{"compound": "ferroelectric orthorhombic HfO2", "system": "point defect Sc_Hf, charge +1, spin 1, about C1 symmetry, nucleus: Sc with 7 O at 2.08 to 2.28 Å, part of the defect, 2.15 Å from the atom with the most spin", "method": "PBEsol on HSE06 geometries", "remark": "not checked against measurements; a lower, rearranged state exists; the electron may be partly the host's own; the sign means little, as η is near 1", "C_Q(⁴⁵Sc) [MHz]": -12.8}
{"compound": "rearranged form of bare β-Si3N4(0001)", "system": "one impact of a neutral 25 eV He atom, incident along the normal, on a line that passes 1.78 Å from N 0.8 Å below the top and 0.46 Å from Si 1.9 Å below the top, slab at 0 K, at the moment of the greatest force on the projectile", "method": "PBEsol on r2SCAN geometries", "remark": "not checked against measurements; the pseudopotentials make the closest collision's repulsion too low; one trajectory, not a mean", "E_pot − E_pot(slab at rest, projectile at ∞) [eV]": 16.24}
{"compound": "V_O + H near the interface of a-HfO2 on a-InGaZnO4", "system": "6.3 Å into the amorphous InGaZnO4 from interface 1", "method": "DFT (r2SCAN)", "remark": "one site in one model; a nearby site is lower; a lower state of another sort isn't counted; a lower structure may be missing; the passivant doesn't stay bonded at the defect; includes a wider rearrangement of the stack; its depth differs with its charge; not checked against measurements", "defect passivation energy, H2 molecule reference, mid-gap Fermi level of amorphous InGaZnO4 (negative = energy released) [eV]": -1.47}
{"compound": "ZrO2", "space_group": "P42/nmc", "system": "cleavage on the (101) plane, tetragonal structure, cut between atomic planes 1.17 Å apart, with O outermost on both sides, reconstructed in a cell of 3.60 × 12.70 Å", "method": "DFT (r2SCAN)", "remark": "not checked against measurements", "Griffith work of fracture after relaxation (both fracture surfaces together, lowest-energy structure identified by r2SCAN) [J/m^2]": 2.48}
{"compound": "clean Ta(110)", "system": "ordered monolayer of the carboxylic acid C12H24O3 (R-COOH → RCOO* + ½ H2, R = 11-hydroxyundecyl), 5.21 molecules per nm², 2 per cell", "method": "optB88-vdW on rev-vdW-DF2 geometries", "remark": "not checked against measurements; noisy by about 0.05 eV", "work function of the bare surface [eV]": 4.99}
{"compound": "gas-phase dissociation Ti(NHMe)(NMe2)3⁻ → Ti(NHMe)(NMe2)2 + NMe2⁻", "method": "ωB97M-V//ωB97X-D3(BJ)", "remark": "not checked against measurements", "energy change on dissociation at 0 K [eV]": 3.23}
{"compound": "splitting of the silicon model compound SiF3-SiH2F at the Si-Si bond by the OH⁻ anion in water", "system": "3 further explicit waters, etchant at 1 mol/L, associative path", "method": "ωB97M-V/SMD//B3LYP-D4", "remark": "this method missed its lab check", "electronic energy of the first intermediate (adduct) relative to the separated reactants [kJ/mol]": -162.5, "electronic energy of TS2 (Si–Si bond cleavage) relative to separated reactants [kJ/mol]": -82.3, "electronic energy change from the isolated reactants to the second intermediate (bond cleaved, center bearing a new group) [kJ/mol]": -92.7, "E(TS3) − E(separated reactants) for the step with 2 H transfers [kJ/mol]": -84.7, "product complex (PC) electronic energy relative to infinitely separated reactants [kJ/mol]": -281.1}
{"compound": "amorphous In-Ga-O with In:Ga = 2:1", "system": "O atom (bonded to 2 In and 2 Ga; 3.33 Å from the defect) at an O vacancy holding one H (charge +1; as H on metal; the missing O was bonded to 4 In; nearest metals In at 2.1 Å, In at 2.1 Å, In at 2.4 Å, In at 2.5 Å and Ga at 3.4 Å)", "method": "LAK on r2SCAN geometries", "remark": "such values missed their lab check; a learned potential made the glass", "¹⁷O NMR quadrupolar coupling parameter C_Q [MHz]": 3.23}